At the PET-OMat-S (machine-learned potential) level, TiGa₂AlP₄ (Pm, #6) shows a bulk modulus of 73 GPa.